{"formula": "alpha-quartz germanium oxide", "sg": "P3121, No. 152", "case": "point defect W(Ge)", "xc": "r2SCAN meta-GGA", "remark": "the spin is unsure", "number of unpaired electrons per defect of charge +2": 0.0, "number of unpaired electrons per defect of charge +1": 1, "number of unpaired electrons per defect of charge 0": 2, "μ_W in the PAW sphere at defect charge state q = +1 [μ_B]": 0.78, "μ_W in the PAW sphere at defect charge state q = 0 [μ_B]": 1.60}
{"formula": "trigonal Te", "sg": "P3121", "case": "interstitial Ru", "xc": "r2SCAN+rVV10", "remark": "the spin is unsure; a lower state may be missing", "number of unpaired electrons per defect of charge +2": 0.0, "number of unpaired electrons per defect of charge +1": 1, "number of unpaired electrons per defect of charge -1": 1, "μ_Ru in the PAW sphere at defect charge state q = +1 [μ_B]": 0.32, "μ_Ru in the PAW sphere at defect charge state q = -1 [μ_B]": 0.50}
{"formula": "h-boron nitride", "case": "point defect Mo(B)", "xc": "r2SCAN+rVV10", "remark": "the spin is unsure", "number of unpaired electrons per defect of charge +2": 1, "number of unpaired electrons per defect of charge +1": 2, "number of unpaired electrons per defect of charge -1": 0.0, "number of unpaired electrons per defect of charge -2": 1, "μ_Mo in the PAW sphere at defect charge state q = +2 [μ_B]": 0.83, "μ_Mo in the PAW sphere at defect charge state q = +1 [μ_B]": 1.59}
{"formula": "aluminum antimonide", "sg": "F-43m, No. 216", "case": "point defect Ta(Al)", "xc": "r2SCAN+rVV10", "remark": "the spin is unsure", "number of unpaired electrons per defect of charge +2": 0.0, "number of unpaired electrons per defect of charge +1": 1, "number of unpaired electrons per defect of charge 0": 2, "number of unpaired electrons per defect of charge -1": 3, "number of unpaired electrons per defect of charge -2": 2, "μ_Ta in the PAW sphere at defect charge state q = +1 [μ_B]": 0.70}
{"formula": "2H-molybdenum(IV) sulfide", "case": "point defect Ge(S)", "xc": "r2SCAN+rVV10", "remark": "the spin is unsure", "number of unpaired electrons per defect of charge 0": 2, "number of unpaired electrons per defect of charge -1": 1, "number of unpaired electrons per defect of charge -2": 0.0, "μ_Ge in the PAW sphere at defect charge state q = 0 [μ_B]": 0.36, "μ_Ge in the PAW sphere at defect charge state q = -1 [μ_B]": 0.25}
{"formula": "indium gallium zinc oxide", "sg": "R3m, No. 160", "case": "point defect Be(Ga)", "xc": "r2SCAN meta-GGA", "number of unpaired electrons per defect of charge +1": 0.0, "number of unpaired electrons per defect of charge 0": 1, "number of unpaired electrons per defect of charge -1": 0.0}
{"formula": "α-quartz silicon dioxide", "case": "point defect P(O)", "xc": "r2SCAN meta-GGA", "remark": "a lower state may be missing", "number of unpaired electrons per defect of charge +5": 0.0}
{"formula": "YAG (Y3Al5O12)", "sg": "Ia-3d", "case": "Zn on Y's site", "xc": "r2SCAN meta-GGA", "number of unpaired electrons per defect of charge 0": 1, "number of unpaired electrons per defect of charge -1": 0.0}